Simulation summary

initially clean, unterminated 4H-SiC(11-20) after adsorbing 14.9 nm⁻² of Cl, cell area 1.07 nm² / r2SCAN+rVV10 (remark: a rebuilt layer, which a real surface needn't reach) / initial mean Bader charge of surface Si later bonded to 1 added Cl: 2.85 e / avg. Bader partial charge, surface Si carrying 1 added Cl, after modification: 2.89 e / starting mean length of the surviving Si–C back bonds at surface Si to which 1 added Cl will be bonded: 1.858 Å / mean bond distance from surface Si carrying 1 added Cl to its back-bonded C neighbors, intact bonds, after modification: 1.854 Å
(010)-oriented α-phase MoO3 (initially adsorbate-free) with 2 Cl substituted per O removed, at 5.4 O removed per nm², cell area 1.29 nm² / r2SCAN+rVV10 (remark: a rebuilt layer, which a real surface needn't reach; the slab may be too thin) / initial mean Bader charge of surface Mo later bonded to 1 added Cl: 2.80 e / avg. Bader partial charge, surface Mo carrying 1 added Cl, after modification: 2.72 e / starting mean length of the surviving Mo–O back bonds at surface Mo to which 1 added Cl will be bonded: 1.954 Å / mean bond distance from surface Mo carrying 1 added Cl to its back-bonded O neighbors, intact bonds, after modification: 1.921 Å
F-covered W(100) at a coverage of 5.0 F atoms/nm², starting from the clean surface, cell area 0.80 nm² / r2SCAN+rVV10 (remark: r2SCAN+rVV10's magnetism here may be an artefact) / initial mean Bader charge of surface W later bonded to 1 added F: -0.11 e / avg. Bader partial charge, surface W carrying 1 added F, after modification: 0.56 e / average backbond length to W before the modification for surface W bound to 1 of the added F (intact backbonds only): 2.730 Å / mean d(W–W) of intact back bonds, post-modification, surface W with 1 added F: 2.970 Å
initially bare tetragonal SrTiO3(001), TiO2-ended, after replacing 5.0 O per nm² by 2 Cl each, 1.21 nm² cell / r2SCAN+rVV10 (remark: a rebuilt layer, which a real surface needn't reach) / pre-modification mean Bader charge, lifted surface Sr bonded to 5 added Cl: 1.62 e / mean q_Bader(Sr) after modification, lifted surface Sr bonded to 5 added Cl atoms: 1.65 e / average length of the intact Sr–O back bonds before surface modification (lifted surface Sr bonded to 5 added Cl): 2.656 Å / mean bond length after surface treatment for the retained back bonds to oxygen of a lifted surface strontium atom binding 5 added Cl: 2.558 Å
initially bare a-Al2O3 with 7.2 HCl adsorbed per nm², cell area 1.11 nm² / r2SCAN+rVV10 (remark: a rebuilt layer, which a real surface needn't reach; one patch of a glass that a learned potential made) / pre-modification mean Bader charge, lifted surface Al bonded to 2 added Cl: 2.57 e / mean q_Bader(Al) after modification, lifted surface Al bonded to 2 added Cl atoms: 2.53 e / average length of the intact Al–O back bonds before surface modification (lifted surface Al bonded to 2 added Cl): 1.759 Å / mean bond length after surface treatment for the retained back bonds to oxygen of a lifted surface aluminum atom binding 2 added Cl: 1.833 Å
Si(111)-F surface with 1.7 nm⁻² of additional adsorbed F on top of one F per top Si atom, cell area 1.15 nm² / r2SCAN+rVV10 (remark: a rebuilt layer, which a real surface needn't reach) / initial mean Bader charge of surface Si later bonded to 1 added F: 0.88 e / avg. Bader partial charge, surface Si carrying 1 added F, after modification: 1.60 e / average backbond length to Si before the modification for surface Si bound to 1 of the added F (intact backbonds only): 2.345 Å / mean d(Si–Si) of intact back bonds, post-modification, surface Si with 1 added F: 2.337 Å
Br-covered Al(100) at a coverage of 6.3 Br atoms/nm², starting from the clean surface, cell area 1.27 nm² / r2SCAN+rVV10 (remark: a rebuilt layer, which a real surface needn't reach) / initial mean Bader charge of surface Al later bonded to 1 added Br: 0.00 e / avg. Bader partial charge, surface Al carrying 1 added Br, after modification: 0.44 e / average backbond length to Al before the modification for surface Al bound to 1 of the added Br (intact backbonds only): 2.841 Å / mean d(Al–Al) of intact back bonds, post-modification, surface Al with 1 added Br: 2.947 Å
formerly bare c-TaN(100) after exchanging 5.2 N per nm² for O at 2 O per N, cell area 0.77 nm² / r2SCAN+rVV10 (remark: a rebuilt layer, which a real surface needn't reach; the slab may be too thin; the starting surface has a lower form) / initial mean Bader charge of surface Ta later bonded to 2 added O: 1.90 e / avg. Bader partial charge, surface Ta carrying 2 added O, after modification: 2.05 e / starting mean length of the surviving Ta–N back bonds at surface Ta to which 2 added O will be bonded: 2.219 Å / mean bond distance from surface Ta carrying 2 added O to its back-bonded N neighbors, intact bonds, after modification: 2.125 Å
reconstructed clean C54-TiSi2(001) after adsorption of 11.5 N per nm², cell area 1.57 nm² / r2SCAN+rVV10 (remark: a rebuilt layer, which a real surface needn't reach) / initial mean Bader charge of surface Ti later bonded to 1 added N: 1.27 e / avg. Bader partial charge, surface Ti carrying 1 added N, after modification: 1.35 e / mean bond distance ⟨r⟩ before surface treatment for the surviving backbonds to Si and Ti of a surface Ti atom to which the treatment attaches 1 N: 2.685 Å / avg. length of intact Ti–Si/Ti–Ti back bonds, after modification, surface Ti with 1 added N: 2.707 Å
NiAl (110) surface, bare before adsorption, with 26.0 × 10¹⁴ O atoms/cm² adsorbed, cell area 0.92 nm² / r2SCAN+rVV10 (remark: a rebuilt layer, which a real surface needn't reach) / pre-modification mean Bader charge, lifted surface Al bonded to 4 added O: 2.00 e / mean q_Bader(Al) after modification, lifted surface Al bonded to 4 added O atoms: 2.55 e / average length of the intact Al–Ni back bonds before surface modification (lifted surface Al bonded to 4 added O): 2.411 Å / mean bond length after surface treatment for the retained back bonds to nickel of a lifted surface aluminum atom binding 4 added O: 2.695 Å
initially adsorbate-free β-Si3N4(0001) surface in a rearranged configuration, at an adsorbed HF loading of 1.3/nm², cell area 1.50 nm² / r2SCAN+rVV10 / initial mean Bader charge of surface N later bonded to 1 added H: -2.25 e / avg. Bader partial charge, surface N carrying 1 added H, after modification: -1.97 e / starting mean length of the surviving N–Si back bonds at surface N to which 1 added H will be bonded: 1.653 Å / mean bond distance from surface N carrying 1 added H to its back-bonded Si neighbors, intact bonds, after modification: 1.747 Å